Simulation summary

At the HSE06 on r2SCAN+rVV10 geometries level, polar o-HfO2 co-doped on the cation sublattice with Sc (6.25%) and Mo (3.12%) (stress-free, one quasi-random Hf29Sc2MoO64 cell, uniform polarization reversal through the tetragonal structure) (remark: not checked against measurements) shows an activation barrier for ferroelectric switching of 58.6 meV per formula unit.

At the transition-state theory on r2SCAN+rVV10 with PBEsol's prefactor level, a single In adatom at an A step (with a square microfacet) of Pt(111) (remark: this method missed its lab check on barriers; the slab's magnetism may be an artefact; only a scale, as the barrier is under 3 kT) shows a k_terrace per path for hopping (T = 250 °C) of 1.1e+11 s⁻¹ and a k_terrace per path for hopping (T = 400 °C) of 1.9e+11 s⁻¹.

According to r2SCAN, PdSi (space group Pnma) (MnP-type structure, axes b < a < c, in tension along [001], other stresses relaxed) has an ε_trans (⊥ load, ⊥ [100]) at ε_axial = +15% of -10.9 %, an ε_trans (⊥ load, ⊥ [100]) at ε_axial = +17.5% of -12.4 % and an ε_trans (⊥ load, ⊥ [100]) at ε_axial = +20% of -14.1 %.

At the DD-r2SCAN level, a complex of an indium-on-zinc substitution and a zinc vacancy in B4 ZnO (in its lowest form at each charge) (remark: not checked against measurements) shows a (+1/0) donor level above the valence band of 0.95 eV, a pressure dependence of the (+1/0) level above E_V, d(E_T − E_V)/dP of -24 meV/GPa and a pressure derivative of the (+1/0) level depth below the conduction-band minimum of 40 meV/GPa.

At the PBEsol ΔSCF on r2SCAN+rVV10 geometries level, a C atom (in C3H9Si; bonded to 3 H and Si; one of 3 alike) of reacted SiMe3Cl (split into C3H9FSi (with F from the slab, with no bond to the surface) and Cl (on Ga)) on GaN(10-10), with one F on each top Ga and one H on each top N (coverage 1.01 per nm²) (remark: not checked against measurements; other products may be lower) shows a C 1s XPS chemical shift vs. C bonded to 3 H and one Si in gas-phase TMCS of -0.30 eV.

At the ωB97M-V/SMD//B3LYP-D4 with no outer waters level, the aqueous conversion of [Hg(C2H7NO)2]²⁺ (roughly seesaw, singlet, ligand bound by 2 alcohol OH and 2 amine N, protonated at coordinated alcohol O ×2) to [Hg(C2H7NO)2(H2O)2]²⁺ (seesaw, singlet, ligand bound by 2 amine N, protonated at alcohol O ×2) (balanced by liquid water; ligand, in any protonation state: ethanolamine) (remark: not checked against measurements) shows a standard ΔG at 25 °C of 28.0 kJ/mol.

According to r2SCAN+rVV10, a single Na adatom on Si(111), with one H on each top Si atom (remark: may depend on the cell and k-mesh) has a shortest adatom–H bond length at the saddle point of the hop with the lowest activation energy of 2.15 Å, a z_TS − z_top(clean) for the lowest-barrier hop of 0.61 Å and a Hirshfeld spin moment (absolute value) of the diffusing adatom at the top of the lowest hopping barrier of 0.00 μ_B.

According to r2SCAN+rVV10//rev-vdW-DF2, the cleavage of Si3H8* into SiH3SiH2SiH2* and H* on the (100) face of Co/Si-terminated CoSi predosed with 3.2 Me-amd per square nanometre (1.56 nm² cell, Me-amd: N,N'-dimethylacetamidinate) (remark: not checked against measurements; it may split as it lands; the layer rearranges into a lower form than its reference; the layer has a lower arrangement that the search missed; the slab's lower magnetic state isn't used) has an energy of reaction with all species adsorbed separately of -0.40 eV.

According to optB88-vdW//rev-vdW-DF2, atomic H adsorbed on Si-terminated PtSi(011) (axes b < a < c) precovered with 10.1 Si per nm² (1.58 nm² cell) (remark: the same calculation in rev-vdW-DF2 missed its lab check on clean surfaces) has a formation energy E_f with respect to gaseous H2 of -0.48 eV and a change in adsorption energy relative to the clean surface (positive = weaker binding) of 0.15 eV.

According to ωB97M-V/C-PCM//B3LYP-D4, the aqueous cleavage of the Si-Si bond of Si(OH)3-SiH2SiH3 (a cluster model of silicon) by F⁻ (3 further explicit waters, etchant at 1 mol/L, associative path) (remark: this method missed its lab check) has a free energy of the pre-reaction complex with respect to the isolated reactants at 25 °C of 4.0 kJ/mol, a G(TS1) − G(separated reactants) for Si–F formation at 25 °C of 37.5 kJ/mol, a Gibbs free energy of the first intermediate (adduct) relative to the separated reactants at 25 °C of 17.4 kJ/mol, a free energy of the second transition state (Si–Si bond breaking) with respect to the isolated reactants at 25 °C of 29.7 kJ/mol, a Gibbs energy of the 2nd intermediate with respect to the infinitely separated reactants at 25 °C (bond ruptured, new group attached to the centre) of 2.1 kJ/mol and a G(TS3, H transfer) − G(isolated reactants) at 25 °C of 8.2 kJ/mol.

According to collision-limit rate theory on ωB97M-V//ωB97X-D3(BJ), the protonolysis reaction IrCl(CO)3 + CH3CH(CH3)OH → Ir(CH3CH(CH3)O)(CO)3 + HCl in the gas phase (remark: this method missed its lab check on rates; no saddle was found, and the real rate may be far lower) has a log₁₀ of an upper limit to the reaction efficiency per collision at 100 °C in the high-pressure limit of -13.8, a log₁₀ of an upper limit to the reaction efficiency per collision at 200 °C in the high-pressure limit of -11.3, a log₁₀ of an upper limit to the reaction efficiency per collision at 300 °C in the high-pressure limit of -9.6 and a log₁₀ of an upper limit to the reaction efficiency per collision at 400 °C in the high-pressure limit of -8.4.

According to HSE06 on r2SCAN geometries, a Zn atom (bonded to 5 O at 1.92 to 2.39 Å) in amorphous In-Ga-Zn oxide (In:Ga:Zn = 1:1:4) (defect-free, quenched sample 5) (remark: such values missed their lab check; a learned potential made the glass) has a C_Q(⁶⁷Zn) of -28.0 MHz.

According to RPBE//rev-vdW-DF2, adsorbed N2H4 on Ru(0001) with preadsorbed PF3 at 2.9 per nm² (1.02 nm² cell) (remark: the same calculation in rev-vdW-DF2 missed its lab check on clean surfaces) has an adsorption energy E_ads (negative = bound) of -0.99 eV and a change in adsorption energy relative to the clean surface (positive = weaker binding) of -0.21 eV.

At the transition-state theory on HSE06//r2SCAN+rVV10 with r2SCAN+rVV10's prefactor level, an isolated H adatom on a 1T-ZrS2 monolayer (remark: the same calculation in r2SCAN+rVV10 missed its lab check on barriers; the program warned about an electronic state; may depend on the cell and k-mesh) shows a site-to-site jump frequency per path along the easiest direction at 25 °C of 640 s⁻¹, a site-to-site jump frequency per path along the easiest direction at 100 °C of 69000 s⁻¹, a site-to-site jump frequency per path along the easiest direction at 250 °C of 1.5e+07 s⁻¹ and a site-to-site jump frequency per path along the easiest direction at 400 °C of 2.9e+08 s⁻¹.

At the r2SCAN+rVV10 level, a rearranged configuration of a-Ta2O5 with surface OH after HCl adsorption at 1.6 molecules/nm² (1.27 nm² cell) (remark: one patch of a glass that a learned potential made; the starting surface has a lower form) shows a ⟨q_Bader⟩ before modification, surface O sites taking up 1 added H of -1.20 e, a ⟨q_Bader⟩ after modification, surface O coordinated by 1 added H of -1.24 e, a starting mean length of the surviving O–Ta back bonds at surface O to which 1 added H will be bonded of 1.948 Å and a d_bb(O–Ta), mean over intact back bonds, after modification, surface O bonded to 1 added H of 2.099 Å.

At the r2SCAN+rVV10 level, the reaction O-AlMeCl* + H2O → O-AlCl(OH)* + CH4 (co-reactant's ligand exchange; following O-H* + AlMe2Cl → O-AlMeCl* + CH4; the grafted Al is bonded to two O and one OH of the surface) on hydroxylated monoclinic HfO2(001), with 7.6 bridging OH per nm² (1.06 nm² cell) shows a length of the newly formed Al–O bond in the product of 1.72 Å and a length of the newly formed H–O bond in the product of 0.96 Å.

At the HISS level, a lithium-on-aluminum substitution in 2H-AlN (net spin 2 μB at charge 0 and 1 μB at charge -1) shows a total mass-weighted distortion ΔQ (0/-1) of 1.31 amu^½ Å and a maximum atomic displacement between charge states 0 and -1 of 0.15 Å.

According to RPBE on rescaled r2SCAN geometries, the Pt_Ni–N_Ni pair (with N off-center) in NiSi (space group Pnma, No. 62) (MnP type structure, 96-site supercell, 3.44 Å apart, on lattice sites 2.65 Å apart, sharing no host neighbours, N beside 3 Si and 1 Ni) (remark: not checked against measurements; may include binding to the vacancy beside N) has an E_b (positive if bound) of 0.309 eV.

At the r2SCAN+rVV10 level, the reaction Ga(CH3)3(g) → Ga(CH3)2* + CH3* (dissociative adsorption; Ga(CH3)2 goes to the Ge rest atom and CH3 to the Ge adatom) at an adatom and the nearest rest atom (bare Ge and bare Ge) on clean Ge(111)-2×2 with adatoms (1.66 nm² cell) (remark: not checked against measurements) shows a reactant adsorption energy (negative if bound) of -0.85 eV and a reaction energy from separated reactants to product of -1.46 eV.

At the PBEsol level, the band of the Si-O stretch of O bonded to Ga and Si (mixed with the Si-O stretch of OH bonded to Si; one mode per cell) at the reacting site after the step O-Si(SiCl3)Cl2* + H2O → O-Si(SiCl3)Cl(OH)* + HCl (earlier: Si2Cl6 binds at O-H and loses Cl as HCl; SiCl3 = trichlorosilyl) on OH-terminated amorphous InGaZnO4 (6.9 OH nm⁻²) (1.2 nm² cell) (remark: not checked against measurements; one small patch, and a learned potential made the glass; another conformer than in r2SCAN+rVV10; the product may have lower forms) shows an IR intensity per cell with the field normal to the surface of 61 km/mol.

At the HSE06 level, a bismuth-on-sulfur substitution in hexagonal CdS (remark: not checked against measurements) shows a luminescence band width at 300 K for capture of a hole by the defect with charge -1 of 0.34 eV.

According to PBE0-D3(BJ)//ωB97X-D3(BJ), the reactant complex of the gas-phase reaction Mo(cyclo[CH2CHCHCHCHCHCH])(CO)2 + Si(CH3)(OSiH3)3 → Mo(cyclo[CH2CHCHCHCHCHCH])(Si(OSiH3)3)(CH3)(CO)2 (singlet; second reactant: a molecular model of a methyl; surface modeled: a low-k organosilicate) (remark: not checked against measurements) has an enthalpy change from the free reactants at 298 K of -129.2 kJ/mol.

At the LAK on r2SCAN geometries level, an O atom (bonded to 3 Ga; 2.73 Å from the defect) at an O vacancy (charge +2; the missing O was bonded to 3 Ga; nearest metals Ga at 1.9 Å, Ga at 1.9 Å, Ga at 2.0 Å, Ga at 3.1 Å and Ga at 3.2 Å) in non-crystalline Ga2O3 (remark: such values missed their lab check; a learned potential made the glass) shows a ¹⁷O C_Q of 5.91 MHz.

At the HSE06 level, C on O's site in HfZrO4 (space group Pc) (on the O site with 2 Hf + 2 Zr neighbours at a mean 2.19 Å, net spin 1 μB at charge +5 and 0 μB at charge +4) (remark: it has rearranged away from the named sites; one charge is never the lowest (negative U); an unsure charge correction; a lower structure may be missing) shows a (+5/+4) transition level above the valence band of 1.78 eV and a (+5/+4) transition level below the conduction band of 3.84 eV.

At the r2SCAN+rVV10 level, a Cl atom (bonded to W, and to Al of the surface; Cl-W 2.47 Å, Cl-surface Al 2.34 Å; one of 2 alike) of intact adsorbed WCl6 on bare NiAl(110) (coverage 1.08 per nm²) (remark: partly dissociated, with a bond stretched by over 18%; may be in another magnetic state; at best metastable, as a reacted form is lower) shows a height z (z = 0 at the top heavy atom of the adsorbate-free surface) of 2.4 Å.

According to LAK on r2SCAN geometries, rutile GeO2 (P42/mnm) with W on 4.17% of the Ge sites (1.5×10²¹ cm⁻³) (periodic array of neutral dopants, at the undoped r2SCAN lattice, site symmetry mmm, no spin-orbit coupling) (remark: not checked against measurements; another form is close in energy, and other methods may prefer it; one dopant per cell can't show mixed charge states) has a free-carrier-to-dopant ratio n_free/N_dop (carriers in host bands) of 0.00.

According to r2SCAN-D4/SMD//B3LYP-D4, the aqueous-phase H2O2/HF oxidation of the Si–Si bond in a SiH(OH)2-SiH3 cluster representing silicon (3 further explicit waters, etchant at 1 mol/L, its parts already together, multistep oxidation) (remark: this method missed its lab check; the change with temperature is unreliable) has a log10 of the Eyring rate constant per bond (s⁻¹) at 80 °C and 1 M preassociated etchant of 4.3.

According to PBEsol ΔSCF on r2SCAN+rVV10 geometries, a Si atom (in Br3Si; bonded to 3 Br, and to Ti of the surface) of reacted SiBr4 (split into Br3Si (on Ti) and Br (on Ti)) on bare TiN(100) (coverage 0.86 per nm²) (remark: its lab check passed, but had no case like this; other products may be lower) has a Si 2p3/2 core-level binding energy relative to E_F (calibrated against one experimental peak) of 101.60 eV.

According to LAK on r2SCAN geometries, I-doped cubic ZnS (F-43m) with 3.12% of the S sites substituted (8.0×10²⁰ cm⁻³) (periodic array of neutral dopants, at the undoped r2SCAN lattice, no spin-orbit coupling) (remark: the same calculation in HSE06 missed its lab check) has a calculated host band gap change from the same number of free electrons alone (jellium countercharge, no dopant atoms) of -0.001 eV.

According to rev-vdW-DF2, the band of the Si-O stretch of OH bonded to Ir and Si (one mode per cell) at the reacting site after the step O-H* + Ir(EtCp)(cod) → O-Ir(cod)* + EtCpH (cod = 1,5-cyclooctadiene) on Q³ α-cristobalite SiO2(101) surface (4.9 SiOH nm⁻²) (1.6 nm² cell) (remark: not checked against measurements; the product may have lower forms) has an IR intensity per cell with the field normal to the surface of 31 km/mol.

According to r2SCAN, an O atom (bonded to 3 Ga; 2.94 Å from the defect) at interstitial H (charge -1; as a hydroxyl; nearest metals Ga at 2.4 Å, Ga at 2.6 Å, Ga at 2.9 Å, Zn at 3.0 Å and Ga at 3.1 Å) in a-GaZnO (Ga:Zn = 2:1) (remark: such values missed their lab check; a learned potential made the glass; metals trap two of the electrons) has a ¹⁷O C_Q of 5.68 MHz and an asymmetry parameter η of the electric field gradient tensor of 0.43.

At the PBE0-D3(BJ) on r2SCAN+rVV10 geometries level, one Kr atom in amorphous MgAl2O4 (at one cell's lowest site, centred 2.56 Å from the nearest atom of the undisturbed glass, closest contact Kr to O 2.85 Å) (remark: not checked against measurements; a learned potential made the glass) shows a binding energy of the dissolved species in the host (free gas as zero, negative if bound) of 0.92 eV.